Li2MgMnF6 (No. 146), Pt at the Li position (site 1 of 2), 1 out of 8 by WC (remark: doubtful: it includes the strain energy of another functional's geometry) → ΔE_sub 8.5 eV
SrWO4 (C2/c), V substituting for Sr, 1 in 4 by r2SCAN+rVV10 → ΔE_sub 4.6 eV
ordered In0.25Ga0.75S (No. 160), Zn at the Ga position (site 1 of 3), 1 out of 12 by r2SCAN+rVV10 (remark: doubtful: it includes the strain energy of another functional's geometry) → ΔE_sub 0.8 eV
rhombohedral BiAlO3 (R3c), Li substituting for Al, 1 in 8 by r2SCAN meta-GGA → ΔE_sub 6.1 eV
Cu3AsS4 (Pmn21), Co substituting for As, 1 in 4 by DFT-LDA (remark: doubtful: it includes the strain energy of another functional's geometry) → ΔE_sub -0.4 eV
MgGa2SnN4 (I-42m), In substituting for Sn, 1 in 4 by r2SCAN+D3(BJ) (remark: doubtful: it includes the strain energy of another functional's geometry) → ΔE_sub 1.8 eV
CuSn2GaO4 (No. 12), N at the O position (next to 1 Ga and 3 Sn), 1 out of 16 by r2SCAN meta-GGA → ΔE_sub 3.4 eV
Ba3SrTa2O9 (No. 164), Y at the Ta position, 1 out of 4 by DFT-LDA (remark: doubtful: it includes the strain energy of another functional's geometry) → ΔE_sub 5.1 eV
La4NiGa3 (No. 25), Y at the La position (9-fold site), 1 out of 16 by r2SCAN+SOC (remark: doubtful: it includes the strain energy of another functional's geometry) → ΔE_sub -0.1 eV
TiCr2 (Fd-3m), Ag substituting for Ti, 1 in 8 by OFR2 → ΔE_sub 2.3 eV
Ba4Ag2Ga (No. 166), Pb at the Ag position, 1 out of 8 by vdW-DF3-opt1 (remark: doubtful: it includes the strain energy of another functional's geometry) → ΔE_sub -0.7 eV
HfSnS2Se2 (No. 5), Cl at the S position (3-fold site), 1 out of 8 by GGA-PBEsol → ΔE_sub -0.9 eV
ScPt2Zn3 (No. 191), Hf at the Sc position, 1 out of 6 by r2SCAN meta-GGA → ΔE_sub 0.5 eV
weberite-type Ag2Te2O7, vanadium at the Te position (site 2 of 2), 1 out of 8 by TM (remark: doubtful: it includes the strain energy of another functional's geometry) → ΔE_sub -4.3 eV
Fe2NiP (No. 1), Mo at the Fe position (next to 7 Fe, 3 Ni and 4 P), 1 out of 16 by SevenNet-0 (machine-learned potential) → ΔE_sub 0.1 eV
Sn2STe (Pmc21), Se substituting for Te, 1 in 8 by MACE-MPA-0 (machine-learned potential) (remark: doubtful: it relaxed to a cell whose proportions differ from the given one's by over 8%) → ΔE_sub -0.4 eV